Relaxed structures from a DFT study of an ordered monolayer of the thiol C10H5F17S (R-SH → RS* + H*, R = 1H,1H,2H,2H-perfluorodecyl, H* on a surface anion) on bare tetragonal SrTiO3(001), SrO-ended

They can include metastable forms, forms that only their symmetry keeps from distorting, and reference structures, such as a clean host or a free molecule. Many lattices were held, and may come from another functional. Learned potentials proposed many of the starting structures, and made any amorphous part.

A slab (10 C, 17 F, 5 H, 14 O, 1 S, 6 Sr and 4 Ti atoms), relaxed in rev-vdW-DF2 with the first 10 atoms held:
57
Lattice="5.5023 0 0 0 5.5023 0 0 0 42" pbc="T T F"
O 5.495 0.001 1
O 2.754 2.752 1
Sr 2.751 0.003 1.193
Sr 5.499 2.754 1.193
Ti 5.501 0.002 2.918
O 1.31 1.441 2.95
Ti 2.749 2.753 2.918
O 4.061 1.313 2.957
O 4.188 4.064 2.958
O 1.437 4.192 2.951
O 0.049 0.031 4.936
Sr 2.74 0.014 4.969
O 2.704 2.701 4.956
Sr 5.5 2.76 4.971
Ti 2.768 2.76 6.844
O 3.996 4.231 6.819
O 4.244 1.509 6.93
O 1.28 3.997 6.945
Ti 0.004 5.498 7.01
O 1.517 1.28 7.074
O 5.379 5.382 8.841
Sr 0.002 2.755 8.854
Sr 2.789 5.468 8.862
O 2.967 2.957 9.006
H 2.505 2.461 9.765
S 1.417 1.396 11.15
H 2.544 3.437 11.878
H 4.115 1.29 12.294
C 2.268 2.489 12.37
C 3.531 1.894 13.009
H 1.539 2.757 13.15
H 4.183 2.716 13.346
F 2.394 0 13.963
F 5.015 5.01 14.066
C 3.234 1.064 14.244
C 4.522 0.479 14.908
F 5.436 1.492 14.982
F 2.594 1.854 15.175
F 0.663 3.819 16.204
F 3.453 4.341 16.253
C 4.352 5.366 16.341
C 0.169 4.815 16.993
F 1.068 0.336 17.05
F 3.863 0.831 17.169
F 1.788 2.687 18.36
F 4.592 3.222 18.41
C 5.489 4.25 18.452
C 1.304 3.713 19.116
F 2.219 4.726 19.148
F 5.001 5.246 19.247
F 2.959 1.626 20.569
F 0.232 2.16 20.591
C 1.127 3.189 20.584
C 2.43 2.654 21.261
F 3.348 3.638 21.382
F 0.664 4.2 21.377
F 2.11 2.215 22.504

A slab (10 C, 17 F, 5 H, 14 O, 1 S, 6 Sr and 4 Ti atoms), relaxed in rev-vdW-DF2 with the first 10 atoms held:
57
Lattice="5.5023 0 0 0 5.5023 0 0 0 42" pbc="T T F"
O 5.495 0.001 1
O 2.754 2.752 1
Sr 2.751 0.003 1.193
Sr 5.499 2.754 1.193
Ti 5.501 0.002 2.918
O 1.31 1.441 2.95
Ti 2.749 2.753 2.918
O 4.061 1.313 2.957
O 4.188 4.064 2.958
O 1.437 4.192 2.951
O 2.791 2.722 4.937
O 5.464 0.053 4.957
Sr 5.49 2.739 4.967
Sr 2.75 5.495 4.967
O 1.23 4.012 6.829
Ti 0.016 5.493 6.847
O 1.5 1.235 6.943
O 4.015 4.272 6.941
Ti 2.754 2.756 7.015
O 4.276 1.483 7.075
O 2.635 2.877 8.847
Sr 0.039 2.784 8.87
Sr 2.747 5.497 8.858
O 0.212 5.295 9.001
H 5.248 0.287 9.755
S 4.175 1.327 11.161
H 0.15 4.957 11.741
C 5.035 0.171 12.308
H 1.225 1.464 12.834
H 4.26 5.095 12.83
C 0.402 0.916 13.325
F 1.896 4.585 13.661
H 5.296 1.647 13.881
C 1.016 5.444 14.312
F 2.928 1.208 14.906
F 0.042 4.643 14.875
C 1.807 0.644 15.465
F 1.027 1.655 15.959
F 2.987 4.199 16.167
C 2.237 5.227 16.662
F 4.197 0.964 17.241
F 1.11 4.715 17.238
C 3.057 0.456 17.788
F 2.302 1.487 18.271
F 4.237 4.012 18.535
C 3.456 5.03 18.998
F 2.32 4.501 19.54
F 5.382 0.801 19.622
C 4.239 0.268 20.143
F 3.463 1.283 20.631
F 5.468 3.863 20.921
C 4.639 4.856 21.354
F 3.52 4.292 21.895
F 0.984 0.735 22.078
C 5.376 0.104 22.516
F 4.562 1.009 23.103
F 0.238 4.691 23.447

A slab (10 C, 17 F, 5 H, 14 O, 1 S, 6 Sr and 4 Ti atoms), relaxed in rev-vdW-DF2 with the first 10 atoms held:
57
Lattice="5.5023 0 0 0 5.5023 0 0 0 42" pbc="T T F"
O 5.495 0.001 1
O 2.754 2.752 1
Sr 2.751 0.003 1.193
Sr 5.499 2.754 1.193
Ti 5.501 0.002 2.918
O 1.31 1.441 2.95
Ti 2.749 2.753 2.918
O 4.061 1.313 2.957
O 4.188 4.064 2.958
O 1.437 4.192 2.951
O 2.792 2.721 4.938
O 5.463 0.053 4.957
Sr 5.49 2.739 4.966
Sr 2.749 5.497 4.967
O 1.231 4.012 6.828
Ti 0.016 5.494 6.846
O 1.501 1.235 6.94
O 4.014 4.274 6.942
Ti 2.754 2.757 7.014
O 4.278 1.485 7.075
O 2.634 2.873 8.848
Sr 0.04 2.779 8.876
Sr 2.75 5.497 8.857
O 0.218 5.297 9.002
H 5.242 0.27 9.76
S 4.183 1.32 11.172
H 0.576 5.41 11.827
C 5.141 0.23 12.31
H 4.54 4.835 12.521
H 0.556 1.87 13.417
C 5.466 0.961 13.614
F 1.968 5.218 13.983
H 4.536 1.268 14.118
C 0.76 0.081 14.559
F 0.08 4.407 14.825
F 1.913 1.832 15.669
C 1.065 0.781 15.921
F 5.385 1.283 16.394
F 2.802 4.766 16.529
C 1.702 5.392 17.043
F 0.789 4.449 17.424
F 3.211 1.472 18.006
C 2.138 0.695 18.324
F 1.108 1.507 18.706
F 3.393 4.323 19.13
C 2.52 5.286 19.55
F 1.387 4.684 20.017
F 4.377 1.081 20.324
C 3.182 0.571 20.739
F 2.356 1.605 21.088
F 4.293 4.183 21.696
C 3.461 5.216 22.021
F 2.292 4.707 22.507
F 5.331 1.01 22.836
C 4.136 0.499 23.197
F 3.343 1.505 23.628
F 4.331 5.138 24.223

A slab (20 C, 34 F, 10 H, 42 O, 2 S, 18 Sr and 12 Ti atoms), relaxed in rev-vdW-DF2 with the first 30 atoms held:
138
Lattice="-5.5023 11.0046 0 -5.5023 -5.5023 0 0 0 42" pbc="T T F"
O -5.509 0.001 1
O -0.007 0.001 1
O -8.251 2.752 1
O -2.748 2.752 1
O -5.509 5.503 1
O -8.251 8.255 1
Sr -5.506 -2.748 1.193
Sr -8.254 0.002 1.193
Sr -2.751 0.002 1.193
Sr -5.506 2.754 1.193
Sr -8.254 5.505 1.193
Sr -5.506 8.256 1.193
O -4.192 -4.062 2.95
Ti -2.753 -2.749 2.918
Ti -5.504 0.002 2.918
Ti -0.002 0.002 2.918
O -4.192 1.441 2.95
Ti -8.255 2.753 2.918
Ti -2.753 2.753 2.918
Ti -5.504 5.505 2.918
O -4.192 6.943 2.95
O -6.817 -1.438 2.958
O -4.065 -1.311 2.951
O -6.943 1.313 2.957
O -1.441 1.313 2.957
O -6.817 4.064 2.958
O -9.568 4.192 2.951
O -4.065 4.192 2.951
O -6.943 6.816 2.957
O -6.817 9.567 2.958
O -5.475 -5.453 4.921
O -8.214 2.708 4.94
O -2.752 2.748 4.927
O -5.508 5.52 4.936
Sr -5.551 -2.786 4.953
O -2.8 -2.797 4.961
O -5.505 0.023 4.979
Sr -2.707 0.07 4.954
Sr -5.519 2.795 4.975
Sr -8.268 5.457 4.968
Sr -2.807 5.491 4.957
Sr -5.465 8.245 4.955
Ti -2.749 -2.74 6.834
O -1.537 -1.242 6.836
O -9.764 3.997 6.843
O -7.008 -1.213 6.933
Ti -5.5 -0.011 6.857
O -1.241 1.509 6.905
O -4.263 4.001 6.903
O -6.997 4.247 6.905
O -3.987 6.737 6.924
O -6.743 7.037 6.943
O -4.273 -1.535 6.956
O -3.995 1.225 6.953
Ti -8.254 2.741 6.989
Ti -2.769 2.765 6.988
Ti -5.524 5.516 6.977
Ti -5.499 10.994 6.983
O -6.71 1.48 7.108
O -9.467 6.764 7.081
Sr -5.577 -2.8 8.83
Sr -2.703 0.029 8.798
Sr -2.832 5.503 8.83
Sr -5.456 8.278 8.822
O -5.586 10.883 8.84
O -2.719 2.781 8.862
O -8.365 2.864 8.853
Sr -5.508 2.86 8.874
Sr -8.27 5.399 8.854
O -5.503 5.484 8.897
O -5.283 -0.246 9.04
O -8.011 8.485 9.001
H -5.78 0.272 9.739
H -8.517 7.976 9.7
S -6.941 1.39 11.135
S -9.572 6.877 11.165
F -4.143 2.7 11.333
H -2.561 -2.248 11.576
F -3.086 0.749 11.555
H -5.375 -0.395 11.776
H -6.815 6.458 11.94
F -1.657 2.926 12.054
F -5.587 8.671 12.116
C -8.444 7.91 12.172
C -5.89 0.433 12.293
C -3.709 1.778 12.279
C -7.261 7.099 12.721
H -3.5 -2.665 13.013
H -6.554 -0.031 13.032
C -2.566 2.563 13.011
C -4.86 1.248 13.09
F -4.316 6.584 13.144
C -6.18 8.034 13.213
F -3.125 3.704 13.531
H -7.592 6.437 13.536
H -5.338 2.114 13.574
F -1.167 0.748 13.651
H -4.441 0.608 13.884
F -9.151 3.795 13.927
F -5.509 -2.092 13.991
C -5.031 7.351 14.02
F -6.716 9.033 14
C -1.801 1.834 14.166
F -7.703 1.347 14.627
C -9.592 2.835 14.794
C -6.258 -2.764 14.914
F -6.657 3.757 14.896
F -5.589 6.515 14.96
F -4.389 -4.241 15.076
F -2.713 1.413 15.103
C -8.344 2.182 15.492
F -6.933 -1.85 15.675
F -4.824 8.935 15.782
C -5.271 -3.545 15.852
C -7.3 3.249 15.992
F -4.076 -1.476 16.107
F -4.296 3.783 16.08
F -7.753 7.607 16.442
F -5.717 1.516 16.461
F -5.978 -4.426 16.615
F -8.778 1.447 16.56
F -7.958 4.262 16.623
C -4.464 -2.586 16.807
C -6.217 2.681 16.977
C -5.019 3.66 17.228
C -8.685 7.767 17.422
F -5.509 4.885 17.582
F -5.284 -2.196 17.826
F -9.013 6.544 17.936
F -3.547 1.971 18.105
F -2.288 -1.135 18.174
F -6.811 2.411 18.176
C -4.022 3.214 18.349
F -2.982 4.079 18.364
C -2.511 -2.41 18.567
F -6.829 8.021 18.874
F -4.61 3.228 19.564
F -3.282 -2.398 19.676

A slab (20 C, 34 F, 10 H, 42 O, 2 S, 18 Sr and 12 Ti atoms), relaxed in rev-vdW-DF2 with the first 30 atoms held:
138
Lattice="-5.5023 11.0046 0 -5.5023 -5.5023 0 0 0 42" pbc="T T F"
O -5.509 0.001 1
O -0.007 0.001 1
O -8.251 2.752 1
O -2.748 2.752 1
O -5.509 5.503 1
O -8.251 8.255 1
Sr -5.506 -2.748 1.193
Sr -8.254 0.002 1.193
Sr -2.751 0.002 1.193
Sr -5.506 2.754 1.193
Sr -8.254 5.505 1.193
Sr -5.506 8.256 1.193
O -4.192 -4.062 2.95
Ti -2.753 -2.749 2.918
Ti -5.504 0.002 2.918
Ti -0.002 0.002 2.918
O -4.192 1.441 2.95
Ti -8.255 2.753 2.918
Ti -2.753 2.753 2.918
Ti -5.504 5.505 2.918
O -4.192 6.943 2.95
O -6.817 -1.438 2.958
O -4.065 -1.311 2.951
O -6.943 1.313 2.957
O -1.441 1.313 2.957
O -6.817 4.064 2.958
O -9.568 4.192 2.951
O -4.065 4.192 2.951
O -6.943 6.816 2.957
O -6.817 9.567 2.958
Sr -8.206 -0.001 4.949
O -5.519 -0.01 4.924
O -8.249 2.805 4.935
O -2.762 2.775 4.939
O -8.202 8.28 4.938
Sr -5.514 -2.71 4.957
Sr -2.789 -0.008 4.964
O -0.042 -0.041 4.955
Sr -5.491 2.713 4.957
Sr -8.246 5.493 4.96
O -5.549 5.461 4.97
Sr -5.496 8.256 4.962
Ti -5.507 -5.477 6.837
Ti -5.484 5.51 6.847
O -9.508 6.737 6.837
O -4 6.715 6.849
O -4.253 -1.488 6.898
O -7.019 -1.243 6.935
Ti -5.525 0.009 6.949
O -4.014 1.254 6.872
O -6.755 1.514 6.895
O -1.235 1.509 6.92
O -9.783 4.012 6.944
Ti -2.752 -2.753 6.993
Ti -2.772 2.741 6.998
Ti -8.266 2.77 7.003
O -4.287 4.002 6.995
O -6.723 7.006 6.966
O -1.484 -1.214 7.076
O -6.991 4.286 7.087
O -2.869 -2.838 8.844
Sr -5.508 -2.697 8.776
Sr -8.226 0.027 8.795
Sr -2.909 -0.022 8.822
O -8.364 2.626 8.841
Sr -5.53 2.665 8.833
Sr -5.496 8.28 8.847
O -5.499 0.032 8.869
O -2.768 2.693 8.891
Sr -8.265 5.57 8.864
O -10.772 5.732 8.99
O -5.279 5.742 9.069
H -0.321 -0.207 9.708
H -5.742 5.243 9.81
S -1.437 -1.167 11.164
H -1.728 1.7 11.179
S -6.868 4.025 11.172
F -4.928 -2.739 11.388
F -7.073 -1.198 11.461
H -10.517 5.722 11.742
C -0.535 0.102 12.136
H -4.661 4.434 12.131
H -5.824 6.714 12.066
C -1.263 1.459 12.153
C -5.816 -2.911 12.476
C -5.698 4.569 12.48
F -4.377 -0.431 12.576
F -6.202 0.826 12.621
C -6.507 -1.527 12.686
H -2.077 1.448 12.892
C -5.914 6.018 12.918
C -5.623 -0.301 13.129
H -0.438 -0.255 13.166
H -5.839 3.9 13.343
H -6.925 6.149 13.334
F -4.572 8.691 13.318
F -3.61 6.259 13.487
F -5.031 -3.188 13.56
F -2.025 3.833 13.578
C -4.9 6.442 13.964
F -4.215 1.876 14.127
C -5.024 7.94 14.373
F -6.352 8.22 14.579
C -5.468 -0.09 14.682
F -8.651 4.887 14.9
F -3.108 0.142 14.975
C -4.269 0.861 15.044
F -5.012 5.675 15.112
F -6.622 0.456 15.157
F -5.261 -1.284 15.304
F -5.315 10.53 15.403
F -8.483 2.379 15.618
C -4.241 8.399 15.647
C -9.625 4.46 15.761
F -2.323 2.649 15.956
F -3.936 -3.824 16.262
F -5.289 2.522 16.412
C -4.376 1.509 16.469
F -7.426 6.446 16.849
F -4.883 7.934 16.76
C -3.01 2.082 16.992
C -9.274 4.978 17.197
C -8.746 6.459 17.193
F -4.815 0.568 17.356
F -2.268 1.058 17.499
F -2.578 -1.787 17.588
F -3.635 4.322 17.598
F -8.315 4.177 17.745
F -10.399 4.917 17.971
C -3.148 3.172 18.104
F -1.926 3.414 18.628
C -8.896 7.184 18.571
F -4.694 -3.446 18.733
C -8.004 8.463 18.709
F -6.718 8.128 18.931
F -3.967 2.735 19.09
F -8.552 6.326 19.578
F -2.94 -1.807 19.757

A slab (20 C, 34 F, 10 H, 42 O, 2 S, 18 Sr and 12 Ti atoms), relaxed in rev-vdW-DF2 with the first 30 atoms held:
138
Lattice="-5.5023 11.0046 0 -5.5023 -5.5023 0 0 0 42" pbc="T T F"
O -5.509 0.001 1
O -0.007 0.001 1
O -8.251 2.752 1
O -2.748 2.752 1
O -5.509 5.503 1
O -8.251 8.255 1
Sr -5.506 -2.748 1.193
Sr -8.254 0.002 1.193
Sr -2.751 0.002 1.193
Sr -5.506 2.754 1.193
Sr -8.254 5.505 1.193
Sr -5.506 8.256 1.193
O -4.192 -4.062 2.95
Ti -2.753 -2.749 2.918
Ti -5.504 0.002 2.918
Ti -0.002 0.002 2.918
O -4.192 1.441 2.95
Ti -8.255 2.753 2.918
Ti -2.753 2.753 2.918
Ti -5.504 5.505 2.918
O -4.192 6.943 2.95
O -6.817 -1.438 2.958
O -4.065 -1.311 2.951
O -6.943 1.313 2.957
O -1.441 1.313 2.957
O -6.817 4.064 2.958
O -9.568 4.192 2.951
O -4.065 4.192 2.951
O -6.943 6.816 2.957
O -6.817 9.567 2.958
Sr -8.206 -0.002 4.949
O -5.519 -0.013 4.924
O -8.248 2.81 4.939
O -2.759 2.776 4.936
O -8.203 8.282 4.939
Sr -5.514 -2.707 4.957
Sr -2.79 -0.008 4.962
Sr -5.492 2.715 4.957
Sr -8.245 5.494 4.959
O -5.55 5.46 4.968
Sr -5.495 8.256 4.963
O -5.539 10.959 4.956
Ti -5.512 -5.475 6.836
Ti -5.484 5.512 6.847
O -9.509 6.739 6.837
O -3.996 6.717 6.842
O -4.254 -1.489 6.902
O -7.02 -1.241 6.941
Ti -5.523 0.012 6.95
O -4.01 1.249 6.867
O -6.75 1.517 6.892
O -1.232 1.512 6.915
Ti -2.754 -2.751 6.993
Ti -2.776 2.741 6.996
Ti -8.268 2.768 7.004
O -9.782 4.013 6.964
O -4.288 3.999 6.989
O -6.722 7.009 6.964
O -1.485 -1.212 7.075
O -6.991 4.287 7.09
O -2.865 -2.835 8.848
Sr -5.513 -2.694 8.778
Sr -8.222 0.026 8.795
Sr -2.905 -0.019 8.826
O -8.348 2.613 8.848
Sr -5.542 2.676 8.839
Sr -8.285 5.573 8.849
O -5.496 0.037 8.871
O -2.774 2.679 8.885
Sr -5.497 8.276 8.863
O -5.285 -5.262 8.993
O -5.263 5.74 9.042
H -0.324 -0.203 9.717
H -5.766 5.254 9.765
S -1.41 -1.162 11.194
S -6.862 4.141 11.179
F -7.195 -1.297 11.307
H -1.834 1.638 11.302
F -5.002 -2.736 11.432
H -4.824 5.368 11.74
H -10.516 5.795 11.695
C -0.497 0.113 12.155
C -1.295 1.429 12.245
F -6.363 0.825 12.267
C -5.667 4.947 12.316
C -5.913 -2.876 12.505
H -6.82 6.796 12.526
C -6.68 -1.517 12.578
F -4.55 -0.397 12.632
C -5.862 -0.226 12.981
H -2.057 1.367 13.037
H -5.254 4.174 12.977
F -4.363 7.427 13.034
H -0.313 -0.271 13.164
C -6.298 6.06 13.161
F -2.243 3.858 13.419
F -5.154 -3.018 13.634
F -4.604 2.066 13.933
H -7.032 5.641 13.87
C -5.221 6.805 13.926
F -6.735 8.613 14.302
C -5.943 0.157 14.501
F -9.563 3.988 14.513
F -7.163 0.719 14.729
F -4.444 5.931 14.67
C -4.827 1.173 14.945
C -5.769 7.87 14.93
F -3.671 0.483 15.174
F -5.821 -0.966 15.266
C -4.72 8.867 15.535
F -0.551 -0.161 15.644
F -6.087 2.968 15.881
F -3.135 3.166 16.029
F -6.363 7.187 15.96
C -5.211 1.982 16.235
F -9.321 2.661 16.287
F -8.624 5.47 16.444
C -5.329 9.995 16.441
F -4.765 -3.468 16.457
C -3.983 2.633 16.96
F -5.825 1.139 17.117
C -9.743 5.338 17.213
F -4.787 4.873 17.328
F -6.168 9.448 17.363
C -4.746 -4.231 17.59
F -3.578 -1.356 17.598
F -3.325 1.663 17.654
C -4.354 3.771 17.968
F -6.017 -4.329 18.082
F -9.408 4.675 18.359
F -8.048 7.282 18.41
C -3.868 -3.497 18.66
C -4.085 -1.947 18.698
F -3.25 4.09 18.683
F -5.404 -1.657 18.789
F -5.316 3.347 18.822
F -3.453 -1.445 19.784
F -4.173 -3.989 19.896

A slab (10 C, 17 F, 5 H, 28 O, 1 S, 12 Sr and 8 Ti atoms), relaxed in rev-vdW-DF2 with the first 20 atoms held:
81
Lattice="5.5023 0 0 0 11.0046 0 0 0 42" pbc="T T F"
O 5.495 0.001 1
O 2.754 2.752 1
O 5.495 5.503 1
O 2.754 8.255 1
Sr 2.751 0.003 1.193
Sr 5.499 2.754 1.193
Sr 2.751 5.505 1.193
Sr 5.499 8.256 1.193
Ti 5.501 0.002 2.918
O 1.31 1.441 2.95
Ti 2.749 2.753 2.918
Ti 5.501 5.505 2.918
O 1.31 6.943 2.95
Ti 2.749 8.256 2.918
O 4.061 1.313 2.957
O 4.188 4.064 2.958
O 1.437 4.192 2.951
O 4.061 6.816 2.957
O 4.188 9.567 2.958
O 1.437 9.694 2.951
Sr 2.759 0.055 4.95
O 2.762 2.746 4.909
Sr 5.495 2.759 4.943
O 5.496 10.98 4.922
Sr 2.735 5.454 4.964
O 5.49 5.582 4.955
O 2.772 8.195 4.985
Sr 5.497 8.247 4.963
O 1.262 4.002 6.832
O 1.494 1.263 6.882
O 4.238 1.492 6.876
Ti 2.749 2.767 6.934
O 4.002 4.252 6.897
Ti 2.751 8.256 6.858
O 1.283 9.513 6.91
O 4.01 9.723 6.937
Ti 0.005 0.008 6.955
Ti 0.006 5.5 7.027
O 1.497 6.79 7.037
O 4.209 7.009 7.134
Sr 0.009 2.731 8.729
Sr 2.765 0.082 8.756
O 5.493 0.053 8.84
Sr 0.035 8.327 8.842
O 2.742 2.754 8.859
O 0.093 5.291 8.873
Sr 2.756 5.379 8.855
O 2.57 8.551 9.079
H 3.012 8.004 9.789
S 4.169 6.835 11.189
F 1.503 0.884 11.369
F 0.31 9.53 11.375
F 3.897 10.657 11.556
F 5.123 1.999 11.739
H 2.554 8.545 11.899
F 2.218 3.115 12.154
C 0.668 1.35 12.349
C 4.889 10.011 12.288
C 3.347 7.956 12.386
C 0.137 0.096 13.132
C 1.519 2.447 13.12
F 0.089 4.344 13.075
C 4.299 8.906 13.135
H 2.852 7.343 13.155
H 5.141 8.347 13.569
F 1.216 10.482 13.716
F 2.41 1.811 13.936
C 0.739 3.528 13.947
H 3.751 9.391 13.962
F 4.802 0.518 14.124
F 2.749 4.829 14.146
F 0.59 6.49 14.518
F 5.322 2.918 14.753
C 1.679 4.39 14.87
C 0.975 5.634 15.507
F 2.129 3.599 15.89
F 2.938 6.979 15.873
F 5.371 5.218 16.192
C 1.854 6.466 16.5
F 1.105 7.492 16.967
F 2.265 5.723 17.548

A slab (10 C, 17 F, 5 H, 28 O, 1 S, 12 Sr and 8 Ti atoms), relaxed in rev-vdW-DF2 with the first 20 atoms held:
81
Lattice="5.5023 0 0 0 11.0046 0 0 0 42" pbc="T T F"
O 5.495 0.001 1
O 2.754 2.752 1
O 5.495 5.503 1
O 2.754 8.255 1
Sr 2.751 0.003 1.193
Sr 5.499 2.754 1.193
Sr 2.751 5.505 1.193
Sr 5.499 8.256 1.193
Ti 5.501 0.002 2.918
O 1.31 1.441 2.95
Ti 2.749 2.753 2.918
Ti 5.501 5.505 2.918
O 1.31 6.943 2.95
Ti 2.749 8.256 2.918
O 4.061 1.313 2.957
O 4.188 4.064 2.958
O 1.437 4.192 2.951
O 4.061 6.816 2.957
O 4.188 9.567 2.958
O 1.437 9.694 2.951
O 5.486 5.515 4.918
Sr 0.002 8.202 4.944
O 2.761 8.278 4.926
Sr 2.744 0.005 4.953
O 5.473 0.058 4.981
O 2.789 2.69 4.953
Sr 5.481 2.793 4.963
Sr 2.755 5.489 4.953
O 1.233 3.997 6.839
Ti 0.011 0.006 6.859
O 4.001 4.257 6.912
Ti 0.012 5.501 6.933
O 1.513 6.741 6.882
O 4.262 7.012 6.898
O 1.216 9.488 6.89
O 1.526 1.206 6.982
Ti 2.74 2.759 7.027
Ti 2.758 8.261 6.958
O 3.992 9.79 6.951
O 4.298 1.489 7.152
Sr 2.763 5.543 8.758
Sr 0.025 8.178 8.768
Sr 2.746 10.954 8.836
Sr 0.005 2.934 8.874
O 2.621 2.937 8.879
O 0.027 5.515 8.873
O 2.731 8.219 8.855
O 0.213 10.713 9.028
H 5.258 0.272 9.715
S 4.198 1.371 11.162
F 4.911 8.623 11.485
H 0.54 10.803 11.582
F 3.547 6.299 11.737
F 2.836 9.388 11.754
C 5.311 0.344 12.199
C 4.011 9.136 12.431
H 0.394 1.015 12.841
F 1.701 6.963 12.751
F 1.452 4.224 12.906
C 3.02 6.688 12.945
C 4.587 10.359 13.117
C 3.74 7.986 13.447
F 4.217 4.708 13.533
H 3.76 10.854 13.649
H 5.299 9.985 13.875
C 3.184 5.479 13.966
F 4.956 7.619 13.962
F 2.795 2.335 14.052
C 1.936 4.559 14.136
F 2.966 8.504 14.457
F 0.027 2.453 14.715
F 0.992 5.263 14.827
C 2.266 3.232 14.929
F 1.599 0.25 15.249
F 3.472 5.978 15.207
C 1.036 2.572 15.626
F 3.185 3.498 15.906
C 1.302 1.148 16.219
F 0.622 3.355 16.662
F 0.178 0.734 16.849
F 2.317 1.175 17.108

A slab (10 C, 17 F, 5 H, 28 O, 1 S, 12 Sr and 8 Ti atoms), relaxed in rev-vdW-DF2 with the first 20 atoms held:
81
Lattice="5.5023 0 0 0 11.0046 0 0 0 42" pbc="T T F"
O 5.495 0.001 1
O 2.754 2.752 1
O 5.495 5.503 1
O 2.754 8.255 1
Sr 2.751 0.003 1.193
Sr 5.499 2.754 1.193
Sr 2.751 5.505 1.193
Sr 5.499 8.256 1.193
Ti 5.501 0.002 2.918
O 1.31 1.441 2.95
Ti 2.749 2.753 2.918
Ti 5.501 5.505 2.918
O 1.31 6.943 2.95
Ti 2.749 8.256 2.918
O 4.061 1.313 2.957
O 4.188 4.064 2.958
O 1.437 4.192 2.951
O 4.061 6.816 2.957
O 4.188 9.567 2.958
O 1.437 9.694 2.951
O 2.753 2.765 4.92
Sr 2.742 5.452 4.943
O 5.499 5.521 4.927
Sr 0.009 8.262 4.949
Sr 2.773 0.041 4.963
Sr 5.5 2.739 4.955
O 2.769 8.312 4.977
O 5.466 10.948 4.953
O 1.528 1.242 6.847
O 4.262 1.51 6.91
Ti 2.746 2.738 6.939
O 1.236 3.994 6.914
O 3.985 4.26 6.879
O 1.523 6.742 6.906
O 4.254 7.039 6.92
Ti 2.748 8.259 6.855
Ti 0.019 0.007 7.028
Ti 5.483 5.501 6.953
O 1.231 9.465 6.978
O 3.959 9.745 7.143
Sr 5.491 2.788 8.776
Sr 2.707 5.421 8.751
Sr 0.026 8.188 8.807
O 0.132 0.188 8.879
Sr 2.767 0.162 8.893
O 2.747 2.754 8.874
O 5.447 5.484 8.857
O 2.563 7.971 9.023
H 3.041 8.511 9.719
S 4.165 9.544 11.186
F 1.561 5.95 11.332
H 3.978 6.672 11.34
H 2.013 8.53 11.707
F 0.951 3.429 11.917
F 3.543 4.115 12.176
C 3.02 8.486 12.153
C 3.483 7.019 12.265
C 2.296 6.115 12.522
F 2.3 1.497 12.93
C 2.637 4.687 13.042
H 4.22 6.902 13.075
C 1.427 3.699 13.18
H 2.925 8.899 13.165
F 5.016 1.596 13.432
F 1.433 6.684 13.43
C 1.731 2.307 13.867
F 0.446 4.332 13.882
F 1.092 10.365 13.991
F 3.23 4.852 14.261
C 0.437 1.621 14.436
F 3.871 10.54 14.645
F 2.606 2.472 14.9
C 0.641 0.168 14.991
F 5.283 8.222 15.017
F 5.47 2.379 15.472
C 4.853 10.524 15.589
F 1.573 0.223 15.991
C 5.012 9.039 16.058
F 3.844 8.643 16.617
F 4.447 0.236 16.677
F 0.493 8.918 16.976
